formula  space group  theory  cV(298 K) [J/(g K)]
MgCa2P2  Cmc21, No. 36  r2SCAN  0.680
Zr4YO9  P1, No. 1  r2SCAN  0.454
KCaBr3  Pnma  r2SCAN+rVV10  0.380
chromium(II) chloride (CrCl2)  Pnnm, No. 58  r2SCAN+U  0.564
ordered inverse spinel MnMg2O4  -  r2SCAN+U  0.735
Mg2MnAsO6  P1  r2SCAN+U  0.654
Zn2BaSi2O7  Cmcm, No. 63  r2SCAN  0.484
CuAg5F8  I-4, No. 82  r2SCAN  0.426
Zn3CdTe4  P-43m, No. 215  r2SCAN+rVV10  0.236
quadruple perovskite DyCu3Fe4O12  Im-3  r2SCAN+U  0.494
potassium cyanamide (K2CN2)  C2/m, No. 12  r2SCAN  0.806
cobalt antimony sulfide (CoSbS)  P213, No. 198  r2SCAN  0.316
KCaBe2B2O6F  P-31c, No. 163  r2SCAN  0.861
InMgAgSe3  Cm, No. 8  r2SCAN+rVV10  0.293
Cu2Te2O5Cl2  P-4, No. 81  r2SCAN  0.421
NbBa3As3O  Pnma, No. 62  r2SCAN+rVV10  0.249
Sc2Ag3YSe6  C2/m, No. 12  r2SCAN  0.297
BaCe2O4  Pnma  r2SCAN+U  0.322
CsLiCl2  C2/c  r2SCAN+rVV10  0.437
Ba2CeC3O9F  P21/m, No. 11  r2SCAN+U  0.436
BiTeSe  C2/m  r2SCAN+rVV10  0.176
InCu2BiSe4  I-42m, No. 121  r2SCAN+rVV10  0.251
sodium tetraiodoaluminate (NaAlI4)  Pnma, No. 62  r2SCAN+rVV10  0.257
ZnBeTe2  Cm  r2SCAN+rVV10  0.273
monoclinic ferric arsenate  -  r2SCAN+U  0.553
MgZrIrIn  F-43m  r2SCAN  0.221
SnZnP2O7  P-1, No. 2  r2SCAN  0.514
Ca4As2S  I-42d, No. 122  r2SCAN  0.482
GaCdCuS3  Cm, No. 8  r2SCAN  0.398
half-Heusler SnPtTh  -  r2SCAN  0.134
NiMgSiO4 olivine  -  r2SCAN+U  0.680
Ca5SrO6  C2/m, No. 12  r2SCAN  0.663